First-principles data

MoRu$_{11}$ (space group Pmm2, no. 25), +3% uniaxial strain along [100] by DFT-PBE => longest Ru bond length in the first coordination shell 2.812 Å, strain averaged over the two transverse directions -0.715 %
Ge$_{2}$NiRu (space group P2$_{1}$, no. 4), +1.5% biaxial strain in the (010) plane by DFT-PBE => longest Ru bond length in the first coordination shell 3.040 Å, strain component in the direction normal to (010) -1.532 %